{"compound": "MoPt₃", "space_group": "Pmmn", "method": "EAM (force field)", "lowest optical phonon at the zone centre (negative if imaginary) [cm⁻¹]": 52.01}
{"compound": "AuAgIn3Sn", "space_group": "Pmm2", "method": "DFT-PBEsol", "energy of formation [eV per atom]": -0.13}
{"compound": "ZnTiGa₂", "space_group": "P4/mmm", "method": "HSE03", "remark": "without LO-TO splitting", "top optical phonon [cm⁻¹]": 271}
{"compound": "Ni₂CuAl₄", "space_group": "I4/mmm", "method": "DFT-r2SCAN", "resistivity from phonons at 300 K (in the basal plane) [μΩ cm]": 7.426, "resistivity from phonons at 300 K (along c) [μΩ cm]": 7.919, "electron-phonon coupling constant λ": 0.282, "electrons' mean free path at 300 K [nm]": 14.55}
{"compound": "GaAl2As3", "space_group": "C222", "method": "DFT (LDA)", "energy of formation [eV per atom]": -0.42}
{"compound": "Ag₄In", "space_group": "I4/m", "method": "DFT-PBEsol", "density of states within about 0.4 eV of the Fermi level [states/eV per atom]": 0.279, "shear modulus (Hill average) [GPa]": 22.87, "Young's modulus (Hill average) [GPa]": 64.04, "elastic constant C11 [GPa]": 132.1, "elastic constant C12 [GPa]": 88.24, "elastic constant C13 [GPa]": 100.5}
{"compound": "Mg₂SiGeSb₄", "space_group": "I4̄", "method": "DFT-r2SCAN", "mean electron mass [electron masses]": 0.38}
{"compound": "HgPbS2", "space_group": "P-4m2", "system": "at 2 GPa", "method": "DFT-PBEsol", "remark": "without LO-TO splitting", "top optical phonon [cm⁻¹]": 266}
{"compound": "Ni₂AuIn", "space_group": "P4/mmm", "method": "r²SCAN-L", "theoretical band gap [eV]": 0.00}
{"compound": "ordered Sn₀.₂₅Ge₀.₇₅S₂", "space_group": "C2/m", "method": "r²SCAN+D3(BJ)", "remark": "doubtful", "hole mass (harmonic mean over directions) [m_e]": 0.611}
{"compound": "In₄N₂AsSb", "space_group": "Pmm2", "method": "DFT-PBEsol", "transverse speed of sound in a polycrystal [km/s]": 1.796, "elastic Debye temperature [K]": 214.3}
{"compound": "Au₆InSn", "space_group": "Fm3̄m", "method": "PET-OMat-S (machine-learned potential)", "remark": "without LO-TO splitting", "top optical phonon [cm⁻¹]": 121}
{"compound": "stannous chloride (SnCl₂)", "space_group": "C2/m", "experiment": "SnCl2 (Pnma): band gap = 3.9 eV", "method": "DFT-HSE06", "theoretical band gap [eV]": 2.78}
{"compound": "TiWAl", "space_group": "P6₃/mmc", "method": "PET-MAD-S 1.6 (machine-learned potential)", "energy of formation [eV per atom]": -0.23}
{"compound": "CaCd₂Zn₂Te₅", "space_group": "R3m", "method": "PET-OMat-S (machine-learned potential)", "remark": "without LO-TO splitting", "top optical phonon [cm⁻¹]": 222}
{"compound": "LiTl4Br3I2", "space_group": "C2/m", "method": "DFT-r2SCAN", "energy of formation [eV per atom]": -1.09}